DFT results

regular Ge-Ge bond with an added F atom near the GeO2/Ge(001) interface, in the germanium, 1.1 Å away from interface 1 by HISS (remark: one site in one model; not checked against measurements) -> ΔE_pass (molecular F2 reference, EF at Ge midgap, negative if exothermic) -2.51 eV, HF passivation energy E_pass with 1/2 H2 evolved (EF = Ev + Eg/2 of Ge, exothermic if negative) 0.53 eV
an O vacancy with added 2 F near the interface of SiO2 on Si(001) (model 2), 1.4 Å into the amorphous SiO2 from interface 1 by r²SCAN (remark: one site in one model; not checked against measurements) -> ΔE_pass (molecular F2 reference, EF at Si midgap, negative if exothermic) -8.78 eV, passivation reaction energy (negative if exothermic) from 2 HF, releasing H2 (Fermi level at mid-gap of Si) -3.14 eV
N_O with an additional F near the a-SiO2/a-InGaZnO4 interface, model 2, 1.5 Å deep in a-InGaZnO4, measured from interface 1 by r²SCAN (remark: one site in one model; includes a wider rearrangement of the stack; an unsure charge correction; its depth differs with its charge; not checked against measurements) -> E_reaction (passivation, F2 reservoir) at EF = E_midgap of amorphous InGaZnO4, negative for exothermic -3.11 eV, reaction energy of passivation by HF with release of 1/2 H2, Fermi level at midgap of amorphous InGaZnO4 (negative = exothermic) -0.29 eV
near-interfacial V_O defect containing 2 added F atoms, a-ZrO2 on a-SiO2, 1.2 Å deep in a-ZrO2, measured from interface 1 by r²SCAN (remark: one site in one model; the defect moves or rebonds away from this site; a lower structure may be missing; not checked against measurements) -> E_reaction (passivation, F2 reservoir) at EF = E_midgap of amorphous ZrO2, negative for exothermic -7.28 eV, passivation reaction energy using 2 HF as the source and giving off H2 (negative for exothermic), with EF at mid-gap of amorphous ZrO2 -1.65 eV
an O vacancy with added 2 F near the interface of monoclinic HfO2(001) on amorphous SiO2, 0.8 Å into the monoclinic HfO2 from interface 2 by r²SCAN (remark: one site in one model; a lower state of another sort isn't counted; not checked against measurements) -> passivation reaction energy (negative if exothermic) exchanging atoms with F2 molecules (Fermi level at mid-gap of monoclinic HfO2) -9.87 eV, passivation reaction energy (negative if exothermic) from 2 HF, releasing H2 (Fermi level at mid-gap of monoclinic HfO2) -4.23 eV
S-vacancy–2F complex near the interface of an amorphous HfO2 overlayer on monolayer MoS2, distance to interface 1 = 1.5 Å, in 1L-MoS2 by r²SCAN+rVV10 (remark: one site in one model; not checked against measurements) -> passivation ΔE referenced to molecular F2, midgap Fermi level of single-layer MoS2, negative if exothermic -7.40 eV, passivation reaction energy (negative if exothermic) from 2 HF, releasing H2 (Fermi level at mid-gap of monolayer MoS2) -1.77 eV
Al on In's site with added F near the interface of amorphous HfO2 on amorphous In2O3, 0.3 Å into the amorphous In2O3 from interface 1 by r²SCAN (remark: one site in one model; the passivant doesn't stay bonded at the defect; not checked against measurements) -> E_reaction (passivation, F2 reservoir) at EF = E_midgap of amorphous In2O3, negative for exothermic -1.76 eV, reaction energy of passivation by HF with release of 1/2 H2, Fermi level at midgap of amorphous In2O3 (negative = exothermic) 1.06 eV
an O vacancy with added F near the interface of Al2O3 on cation-terminated In0.5Ga0.5As(001), 0.1 Å into the In0.5Ga0.5As from interface 1, the upper cation-terminated (001) face of In0.5Ga0.5As against Al2O3 by r²SCAN (remark: one site in one model; includes a wider rearrangement of the stack; not checked against measurements) -> passivation energy referenced to molecular F2 (negative = exothermic, EF at mid-gap of In0.5Ga0.5As) -3.94 eV, passivation reaction energy (negative if exothermic) from HF, releasing 1/2 H2, Fermi level at mid-gap of In0.5Ga0.5As -1.13 eV
Ga dangling bond (backed by three N) after F addition, near the Si3N4/GaN(1-100) interface, in the GaN, 0.6 Å away from interface 1 by HSE (remark: one site in one model; the site was built around H, so may be tight; a lower structure may be missing; the passivant also bonds to other atoms; not checked against measurements) -> passivation energy referenced to molecular F2 (negative = exothermic, EF at mid-gap of GaN) -2.80 eV, passivation reaction energy (negative if exothermic) from HF, releasing 1/2 H2, Fermi level at mid-gap of GaN 0.11 eV
near-interfacial V_O defect containing 2 added F atoms, a-La2O3 on a-SiO2, 1.8 Å deep in a-La2O3, measured from interface 1 by r²SCAN (remark: one site in one model; the defect moves or rebonds away from this site; a lower structure may be missing; includes a wider rearrangement of the stack; not checked against measurements) -> E_reaction (passivation, F2 reservoir) at EF = E_midgap of amorphous La2O3, negative for exothermic -9.46 eV, passivation reaction energy using 2 HF as the source and giving off H2 (negative for exothermic), with EF at mid-gap of amorphous La2O3 -3.82 eV